First-principles data

| Formula | Symmetry | Case | Method | Remark | Result |
|---|---|---|---|---|---|
| Ta3W3Mo2 | No. 38 | substitutional Nb impurity at the Ta site (Nb_Ta) (next to 2 Mo, 2 Ta and 4 W), 1 out of 12 | r2SCAN+SOC | doubtful: it includes the strain energy of another functional's geometry | substitutional energy 0.1 eV |
| BaI2O6 | No. 15 | substitutional Cl impurity at the O site (Cl_O) (site 3 of 3), 1 out of 24 | r2SCAN+D4 | - | total spin moment per cell 1 Bohr magnetons; max. atomic spin moment ms 0.148 Bohr magnetons |
| SrZn3 | No. 166 | - | PBEsol | without LO-TO splitting | ω_max(Γ) 202 cm⁻¹ |
| NbCo2Ga | Fm-3m | (110) surface, 6.2 Å film | BEEF-vdW | - | magnetization M 0.0 μB/atom |
| TaGe2 | P6222 | (0001) surface, 11.2 Å film | PBEsol | - | E_vac − EF 4.4 eV |
| Ca4MgTe5 | No. 166 | - | HSE06 | - | calculated smallest direct gap 3.204 eV |
| BaCaF2 | R-3m | (10-10) surface, 6.3 Å film | HSE06 | - | E_vac − EF 2.4 eV |
| Hf5Ti2C7 | No. 12 | - | r2SCAN | - | unit cell dimension a 5.588 angstrom; b-axis length 3.226 angstrom; unit cell dimension c 18.48 angstrom |
| Mg2LaZn2 | - | (100)-cut slab, roughly 9 angstroms thick, using the ordered phase's crystallographic axes, outermost lanthanum atoms replaced by cerium | HISS | - | calculated bandgap 0.0 eV |
| Mg3Pt12Ag | P4/mmm | In substituting for Mg (site 1 of 2), 1 in 6 | SevenNet-l3i5 (machine-learned potential) | - | substitutional energy 0.8 eV |
| ordered Sn0.5Ge0.5Bi2Te4 | - | substitutional Zr impurity at the Bi site (Zr_Bi) (site 2 of 2) in a sheet, 1 out of 8 | r2SCAN+rVV10 | - | substitutional energy -1.3 eV |
| Hf3Zn3N | No. 227 | substitutional Fe impurity at the Zn site (Fe_Zn) (6-fold site), 1 out of 12 | TM | - | density of states within about 0.4 eV of the Fermi energy 0.623 states/eV per atom; spin polarisation in the vicinity of the Fermi level -8.00 %; total spin moment per cell 1.13 Bohr magnetons; max. atomic spin moment ms 2.104 Bohr magnetons |
| In5AlPSb5 | No. 1 | substitutional Cd impurity at the In site (Cd_In) (site 2 of 5), 1 out of 20 | HSE06 | - | substitutional energy 0.5 eV |
| FeAl3 | P42/mnm | Ru substituting for Fe, 1 in 8 | r2SCAN | - | calculated E_LUMO − E_HOMO 0.188 eV |
| CaPt2GeSi | No. 129 | (100)-oriented surface, 10.6 Å slab | rev-vdW-DF2 | - | density of states within about 0.2 eV of the Fermi energy 0.399 states/eV per atom |
| Bi7SbS12 | No. 6 | - | HSE06+D3 | - | density ρ 6.536 g/cm³; average distance from each atom to its closest neighbor 2.610 angstrom; unit cell dimension a 11.09 angstrom; b-axis length 3.950 angstrom; unit cell dimension c 11.42 angstrom; lattice angle β of the conventional cell 90.42 degrees |
| MgLa2Ni4Ge3 | No. 115 | neutral vacancy on the La sublattice (V_La), 30-atom supercell, referenced to the pure elements | r2SCAN+rVV10 | - | E_f 4.5 eV |
| CdHg2Zn3S6 | No. 156 | neutral vacancy on the S sublattice (V_S) (next to 1 Hg and 3 Zn), simulation box of 48 atoms | DD-PBE0 | - | calculated widest band gap in the vicinity of the Fermi level 1.602 eV; calculated E_LUMO − E_HOMO 1.602 eV |
| BaCaZnP2 | No. 36 | (100)-oriented surface, 6.3 Å slab | PBEsol | - | surface energy 1.0 J/m^2 |
| Na3TeH | No. 221 | - | HSE06 | - | calculated bandgap 3.5 eV |
| ordered ScVGe0.5Si0.5 | No. 99 | - | HISS | - | density of states within about 0.4 eV of the Fermi energy 0.405 states/eV per atom; spin polarisation in the vicinity of the Fermi level 41.41 %; max. atomic spin moment ms 0.212 Bohr magnetons |
| InNiF6 | No. 148 | - | PBEsol | - | density of states within about 0.4 eV of the Fermi energy 0.338 states/eV per atom; spin polarisation in the vicinity of the Fermi level 85.49 %; max. atomic spin moment ms 0.795 Bohr magnetons |
| Mg3IrCu2 | No. 164 | substitutional Ni impurity at the Cu site (Ni_Cu) (site 3 of 3), 1 out of 12 | LDA | doubtful: it includes the strain energy of another functional's geometry | substitutional energy -0.1 eV |
| Zr2InAl | I4/mmm | - | r2SCAN | - | average volume per atom 21 Å^3/atom |